Simulation summary

| crystal | symmetry | system | theory | remark | result |
|---|---|---|---|---|---|
| clean Ru(0001) surface | - | reaction H2 → H* + H*, 1.01 nm² cell | optB88-vdW//r²SCAN+rVV10 | r2SCAN+rVV10 missed its lab check on barriers; the adsorbed molecule has a nearly broken bond | E_TS − E_IS, with the adsorbed state as initial state (IS) 0.04 eV |
| Cu2O(100) with 5.6 bridging OH per nm² (a model of copper's native oxide) | - | MoCl5 adsorbed on a full inhibitor layer of bis(dimethylamino)dimethylsilane (bound by SiMe2(NMe2)2 + H* → SiC4H12N* + C2H7N; 1.4 per nm²), less one molecule per cell,, 1.43 nm² cell, gas at 10 Pa | transition-state theory on r²SCAN+rVV10 | not checked against measurements; with estimated vibrations | common logarithm of the fraction of sites occupied by the intact molecule at equilibrium at 400 °C, disregarding reactions 0.0 |
| hydroxylated (101) face of α-cristobalite (SiO2) bearing 4.9 Q³ silanols per nm² | - | etch step (*O)SiF3 + CH3F(g) → *OCH3 + SiF4(g) (CH3F breaking the last Si-O back bond; once the site has reacted with 2 HF), 1.63 nm² cell | r²SCAN+rVV10 | - | theoretical initial thin-slab band gap including surface states 6.63 eV; theoretical thin-slab band gap including surface states after the reaction step and removal of any gaseous product 6.49 eV |
| H–Si(100)(2×1) with one Si–H bond per dimer atom | - | reacted acetic acid (inserted into a surface Si-Si bond), coverage 0.85 per nm² | r²SCAN on r²SCAN+rVV10 geometries | other products may be lower | change in the vacuum energy level from the adsorbate-free to the adsorbate-covered surface -0.42 eV |
| interstitial hydrogen near the Si4O5N2/Si(001) heterointerface | - | 2.5 Å into the Si from interface 2, bonded to 2 Si at charge +1, bonded to 1 Si at charge -1 | HSE06 | one site in one model; its depth differs with its charge; this method missed its lab check | +1/-1 CTL with respect to the VBM of Si 0.72 eV; E_c − E(+1/-1), Si 0.40 eV; +1/-1 CTL referenced to the VBM of amorphous Si4O5N2 2.93 eV; trap depth below the conduction band of amorphous Si4O5N2, +1/-1 transition 3.07 eV |
| bare CoSi2(111), ending in a Si-Co-Si trilayer | - | surface Si atom (bonded to 3 Co and 3 Si, and to N of the adsorbate; 0.1 Å below the adsorbate-free surface's top heavy atom) beside intact adsorbed NH2, coverage 0.91 per nm² | r²SCAN+rVV10 | - | Si-Co bond length (min) 2.22 angstrom; length of the longest silicon–cobalt bond 2.34 angstrom; min. Si-Si bond distance 2.55 angstrom; longest Si–Si bond 2.60 angstrom; r(Si_surf–N_ads) 1.77 angstrom |
| ScAl7N8 | Cm, #8 | interstitial chlorine atom, an ordered alloy | r²SCAN | - | Q_Bader(Cl), q = +4 -0.93 e; Q_Bader(Cl), q = +1 -0.27 e; Q_Bader(Cl), q = 0 -0.79 e; Q_Bader(Cl), q = -1 -0.99 e |
| the gas-phase reaction Al(CH3CH(CH3)O)(C2H5)2 → Al(CH3CH(CH3)O)(C2H5) + C2H5 | - | - | r²SCAN+rVV10//PBE0-D3(BJ) | not checked against measurements | ΔH_r(T = 298 K) 288.5 kJ/mol |